In₃Ga₄As₇ [R3m] was studied in PBE, where its E_form equals -0.3 eV per atom.
A 2D sheet of HfPtS₄ was studied in PBE, where its valence band maximum below the vacuum level equals 6.0 eV.